DFT results

SevenNet-0 (machine-learned potential) run on BaCaLi2Zn2 (space group Amm2) finished: Hill shear modulus = 6.78 GPa, E_VRH = 18.28 GPa, maximum zone-centre vibrational frequency of the computational cell = 302.5 cm⁻¹